First-principles data

r²SCAN, for its lowest face predicts that trigonal In2Ti4N3 in P-3m1 has a surface formation energy per unit area of 0.51 J/m2 and a work function Φ of 3.90 eV.